crystal  theory  remark  result
orthorhombic FeP₂ (001)/tetragonal Zr₃GeO₈ (101) interface  r2SCAN+rVV10  -  work of separation 1.87 J/m²; shortest distance across 1.68 Å; interface dipole 0.88 eV
TaN (10-11) (P-6m2)/rhombohedral RbPrSe₂ (0001) interface  r2SCAN+rVV10  this method failed a lab check: work of separation  work of separation 0.27 J/m²
rhombohedral IrF₃ (10-14)/ferroelectric orthorhombic HfO₂ (110) interface  r2SCAN+rVV10  -  work of separation 3.41 J/m²; shortest distance across 2.00 Å; interface dipole 2.38 eV
tetragonal Pd₄S (001)/cubic Nb₃Pt (100) interface  r2SCAN+rVV10  -  work of separation 4.92 J/m²; shortest distance across 2.57 Å; contact potential 0.33 eV
orthorhombic Sb₂S₃ (100)/chalcopyrite AgGaTe₂ (101) interface  r2SCAN+rVV10  -  work of separation 0.22 J/m²; shortest distance across 2.66 Å; interface dipole -0.33 eV
film of Pd (001) on GaN (10−10)  r2SCAN+rVV10  this method failed its lab check  work of separation 2.63 J/m²; work of adhesion (at most twice the metal's surface energy) 2.63 J/m²; contact angle 75 degrees
rhombohedral CdCl₂ (0001)/trigonal CaCd₂As₂ (0001) interface  r2SCAN+rVV10  -  work of separation 0.25 J/m²; shortest distance across 3.12 Å; interface dipole -0.18 eV
hexagonal TlInS₂ (10-10)/orthorhombic antiperovskite Ba₃GeO (010) interface  r2SCAN+rVV10  -  work of separation 1.12 J/m²; shortest distance across 2.14 Å; interface dipole 1.75 eV